[r²SCAN] tetragonal Cs4TlI5 (#79) (remark: doubtful): me* = 0.66 mₑ
[SCAN0] rhombohedral CdLa2SiO6 (#148), on the lattice of MgLa2SiO6: computed E_gap = 7.25 eV
[PBEsol+DMFT] NbZn2Ga (P4/mmm), -2.25% uniaxial strain along [100]: largest long-lived d-shell local moment in the paramagnetic state = 0.022 μ_B, maximum equal-time d-shell moment = 1.722 μ_B, quasiparticle mass enhancement factor m*/mb = 1.081
[MACE-MPA-0 (machine-learned potential)] rhombohedral BaSrAsI (#160), -1.6% biaxial strain in the (11-20) plane: cell volume per atom = 38.6 Å³/atom